First-principles data

compound, symmetry, case, functional, remark, phonon frequency f_50 at 50% of the accumulated κph [THz], phonon mean-free-path threshold below which 50% of heat conduction occurs [nm]
diamond cubic Si, Fd3̄m, "H in an interstitial position (Hᵢ), -1 charge state, 1 × 10²⁰ defects per cm³, at 300 K within the relaxation time approximation, excluding scattering by free carriers", HSE06 (partly with r²SCAN force constants) + T-matrix and Boltzmann transport, "the same calculation in r2SCAN missed its lab check on dopants that give free carriers; from a small supercell, whose images affect the defect strongly", 1.9, 1300
rhombohedral ZnInGaO₄, R3m, "vacant Zn lattice site, ordered cell, defect charge -2, defect density 1e20 cm⁻³, relaxation time approximation at 300 K, scattering by free carriers not included", PBEsol (partly with r²SCAN force constants) + T-matrix and Boltzmann transport, "the same calculation in r2SCAN missed its lab check on dopants that give free carriers; the defect's scattering is probably a little low; the real, disordered material conducts heat much less well; a lower structure may have been missed; this charge state may not be the stable one", 1.3, 240
wurtzite ZnO, -, "F substituting for O (F(O)), +1 charge state, 1 × 10²⁰ defects per cm³, at 300 K within the relaxation time approximation, excluding scattering by free carriers", r²SCAN + T-matrix and Boltzmann transport, this method missed its lab check on dopants that give free carriers; the defect's scattering is probably a little low, 2.0, 140
cubic MgO, Fm3̄m, "vacant O lattice site, +2 charge state, 1 × 10²⁰ defects per cm³, at 300 K within the relaxation time approximation, excluding scattering by free carriers", r²SCAN + T-matrix and Boltzmann transport, this method missed its lab check on dopants that give free carriers; the defect's scattering is probably a little low; a lower structure may have been missed; this charge state may not be the stable one, 5.6, 33
C, Fd-3m, "Nb on C's site, charge +1, Nb relaxed off the site, no free-carrier scattering, 1e20 defects/cm³, 300 K, relaxation-time approximation", HSE06 (partly with r²SCAN force constants) + T-matrix and Boltzmann transport, "the same calculation in r2SCAN missed its lab check on dopants that give free carriers; from a small supercell, whose images affect the defect strongly", 5.0, 590
zinc blende GaAs, -, "Gd substituting for Ga (Gd(Ga)), BTE-RTA at 300 K, neutral defect density of 1e20 cm^-3", HSE06 (partly with r²SCAN force constants) + T-matrix and Boltzmann transport, "the same calculation in r2SCAN missed its lab check; from a small supercell, whose images affect the defect strongly", 2.3, 84
diamond-cubic Ge, Fd-3m, "O on Ge's site, neutral, O relaxed off the site, 1e20 defects/cm³, 300 K, relaxation-time approximation", HSE06 (partly with r²SCAN force constants) + T-matrix and Boltzmann transport, "the same calculation in r2SCAN missed its lab check; from a small supercell, whose images affect the defect strongly; rough, as an atom is too loosely held to be harmonic; rough, as it relaxed to another structure than r2SCAN's; that move may be an artifact of one k-point; rough, as its distortion may be an artifact of one k-point", 2.2, 51
bixbyite In₂O₃, Ia3̄, "P substituting for In (P(In)), In site with C2 symmetry, charge state +2, free-carrier scattering neglected, defect concentration 1 × 10²⁰ cm⁻³, at 300 K, within the RTA", HSE06 (partly with r²SCAN force constants) + T-matrix and Boltzmann transport, the same calculation in r2SCAN missed its lab check on dopants that give free carriers; the defect's scattering is probably a little low, 1.2, 150
corundum (Al₂O₃), -, "Br substituting for O (Br(O)), +1 charge state, 1 × 10²⁰ defects per cm³, at 300 K within the relaxation time approximation, excluding scattering by free carriers", HSE06 (partly with r²SCAN force constants) + T-matrix and Boltzmann transport, the same calculation in r2SCAN missed its lab check on dopants that give free carriers; the defect's scattering is probably a little low, 4.2, 46
BN, F-43m, "H on N's site, charge -2, H relaxed off the site, like an interstitial beside a vacancy, no free-carrier scattering, 1e20 defects/cm³, 300 K, relaxation-time approximation", HSE06 (partly with r²SCAN force constants) + T-matrix and Boltzmann transport, "the same calculation in r2SCAN missed its lab check on dopants that give free carriers; the defect's scattering is probably a little low; from a small supercell, whose images affect the defect strongly", 6.4, 390
ZB InAs, -, "Te substituting for As (Te(As)), +1 charge state, 1 × 10²⁰ defects per cm³, at 300 K within the relaxation time approximation, excluding scattering by free carriers", PBEsol (partly with r²SCAN force constants) + T-matrix and Boltzmann transport, the same calculation in r2SCAN missed its lab check on dopants that give free carriers; the defect's scattering is probably a little low; the host's gap nearly or wholly closes in this functional, 0.93, 310
zinc blende BP, -, "Be substituting for B (Be(B)), -1 charge state, 1 × 10²⁰ defects per cm³, at 300 K within the relaxation time approximation, excluding scattering by free carriers", HSE06 (partly with r²SCAN force constants) + T-matrix and Boltzmann transport, the same calculation in r2SCAN missed its lab check on dopants that give free carriers, 4.8, 740
zinc blende GaP, -, "H substituting for P (H(P)), charge state +2, off-center H, free-carrier scattering neglected, defect concentration 1×10²⁰ cm⁻³, 300 K, RTA", HSE06 (partly with r²SCAN force constants) + T-matrix and Boltzmann transport, "the same calculation in r2SCAN missed its lab check on dopants that give free carriers; the defect's scattering is probably a little low; rough, as an atom is too loosely held to be harmonic", 1.1, 530
zinc blende Ge₀.₅Si₀.₅, -, "Fe substituting for Ge (Fe(Ge)), BTE-RTA at 300 K, ordered configuration, neutral defect density 1 × 10^20 cm^-3", r²SCAN + T-matrix and Boltzmann transport, "this method missed its lab check; the real, disordered material conducts heat much less well", 1.9, 760
4H-SiC, -, "H substituting for C (H(C)), 4H polytype, quasi-cubic (k) C site, charge +1, H relaxed off the site, no free-carrier scattering, 1e20 defects/cm³, 300 K, relaxation-time approximation", HSE06 (partly with r²SCAN force constants) + T-matrix and Boltzmann transport, "the same calculation in r2SCAN missed its lab check on dopants that give free carriers; the defect's scattering is probably a little low; from a small supercell, whose images affect the defect strongly; rough, as an atom is too loosely held to be harmonic", 2.7, 230
wurtzite GaN, -, "P substituting for Ga (P(Ga)), +2 charge state, 1 × 10²⁰ defects per cm³, at 300 K within the relaxation time approximation, excluding scattering by free carriers", r²SCAN + T-matrix and Boltzmann transport, this method missed its lab check on dopants that give free carriers; the defect's scattering is probably a little low, 2.2, 860
zinc blende GaSb, F4̄3m, "Zn substituting for Ga (Zn(Ga)), -1 charge state, 1 × 10²⁰ defects per cm³, at 300 K within the relaxation time approximation, excluding scattering by free carriers", r²SCAN + T-matrix and Boltzmann transport, this method missed its lab check on dopants that give free carriers; the defect's scattering is probably a little low, 1.2, 570
rutile GeO₂, -, "Hf substituting for Ge (Hf(Ge)), BTE-RTA at 300 K, neutral defect density of 1e20 cm^-3", HSE06 (partly with r²SCAN force constants) + T-matrix and Boltzmann transport, the same calculation in r2SCAN missed its lab check, 4.2, 46
cubic BAs, F-43m, "interstitial H, charge -1, no free-carrier scattering, 1e20 defects/cm³, 300 K, relaxation-time approximation", PBEsol (partly with r²SCAN force constants) + T-matrix and Boltzmann transport, "the same calculation in r2SCAN missed its lab check on dopants that give free carriers; from a small supercell, whose images affect the defect strongly", 3.4, 200
zinc blende CdTe, F4̄3m, "Zn substituting for Cd (Zn(Cd)), BTE-RTA at 300 K, neutral defect density of 1e20 cm^-3", PBEsol (partly with r²SCAN force constants) + T-matrix and Boltzmann transport, the same calculation in r2SCAN missed its lab check; a lower structure may have been missed; this charge state may not be the stable one, 0.70, 180
cubic AlSb, -, "Cu substituting for Al (Cu(Al)), -2 charge state, 1 × 10²⁰ defects per cm³, at 300 K within the relaxation time approximation, excluding scattering by free carriers", PBEsol (partly with r²SCAN force constants) + T-matrix and Boltzmann transport, the same calculation in r2SCAN missed its lab check on dopants that give free carriers; the defect's scattering is probably a little low, 1.1, 540
zinc blende AlAs, F4̄3m, "Ge substituting for Al (Ge(Al)), +1 charge state, 1 × 10²⁰ defects per cm³, at 300 K within the relaxation time approximation, excluding scattering by free carriers", HSE06 (partly with r²SCAN force constants) + T-matrix and Boltzmann transport, the same calculation in r2SCAN missed its lab check on dopants that give free carriers; the defect's scattering is probably a little low, 2.1, 250
beta-Si3N4, P63/m, "O on N's site, 2c (on the threefold axis) N site, charge +1, no free-carrier scattering, 1e20 defects/cm³, 300 K, relaxation-time approximation", PBEsol (partly with r²SCAN force constants) + T-matrix and Boltzmann transport, the same calculation in r2SCAN missed its lab check on dopants that give free carriers; the defect's scattering is probably a little low; this method makes the pure crystal's conductivity far too high, 4.7, 230
wurtzite AlN, -, "Li substituting for Al (Li(Al)), -2 charge state, 1 × 10²⁰ defects per cm³, at 300 K within the relaxation time approximation, excluding scattering by free carriers", r²SCAN + T-matrix and Boltzmann transport, this method missed its lab check on dopants that give free carriers; the defect's scattering is probably a little low, 4.1, 420
zinc blende InP, -, "Y substituting for In (Y(In)), BTE-RTA at 300 K, neutral defect density of 1e20 cm^-3", PBEsol (partly with r²SCAN force constants) + T-matrix and Boltzmann transport, the same calculation in r2SCAN missed its lab check, 1.2, 190
monoclinic HfO₂, -, "H in an interstitial position (Hᵢ), +1 charge state, 1 × 10²⁰ defects per cm³, at 300 K within the relaxation time approximation, excluding scattering by free carriers", PBEsol (partly with r²SCAN force constants) + T-matrix and Boltzmann transport, the same calculation in r2SCAN missed its lab check on dopants that give free carriers; the defect's scattering is probably a little low; the host's anharmonic force constants fit less well than usual, 2.2, 43
monoclinic ZrO₂, -, "F substituting for O (F(O)), O site with CN = 3, q = +1, defect conc. 1E20/cm3, T = 300 K, relaxation-time approx., excl. free-carrier scattering", HSE06 (partly with r²SCAN force constants) + T-matrix and Boltzmann transport, the same calculation in r2SCAN missed its lab check on dopants that give free carriers; the defect's scattering is probably a little low; the host's anharmonic force constants fit less well than usual, 2.8, 32